DFT results

The recoil ejection of Mo from the surface of initially adsorbate-free Mo(100) slab with F added at an areal density of 5.1 nm⁻² (kick along the outward normal to the Mo atom, which has 9 Mo-Mo and 1 Mo-F bonds to the surface and lies 1.48 Å below the highest atom, 0.79 nm² cell at 0 K, one trajectory after a recoil of 7.082 eV) was studied in r²SCAN molecular dynamics, where its molybdenum height increase Δh at 15.25 fs equals 0.55 Å, its molybdenum height increase Δh at 32.52 fs equals 1.06 Å, its molybdenum height increase Δh at 51.16 fs equals 1.53 Å, its molybdenum height increase Δh at 74.04 fs equals 2.03 Å, its molybdenum height increase Δh at 103.46 fs equals 2.55 Å and its molybdenum height increase Δh at 136.15 fs equals 3.02 Å.